| Formula | Space group | Theory | Calculated band gap E_g [eV] |
|---|---|---|---|
| Sr2Pt2InSi | P4mm | r2SCAN | 0.00 |